Fe₄Ni₅ [I4/mmm, tetragonal]
functional: PBEsol
atomic volume: 10.8 Å³/atom

Ni₅Si [P-62m, hexagonal]
functional: MACE-MPA-0 (machine-learned potential)
elastic stiffness c44: 50.10 GPa
isotropic Poisson ratio (VRH): 0.359
polycrystalline P-wave velocity: 5.794 km/s
aggregate shear-wave velocity VS: 2.715 km/s
Debye temperature from elastic wave velocities: 411.8 K

UGe2 [Cmmm], +4.5% biaxial strain in the (100) plane
functional: PBEsol+SOC
magnetic moment: 0.54 μ_B/atom
lab value: unstrained UGe2 (Cmmm): saturation moment per atom = 0.5 μB

BaS₆ [C2/c, monoclinic]
functional: SOGGA
formation energy: -0.57 eV atom⁻¹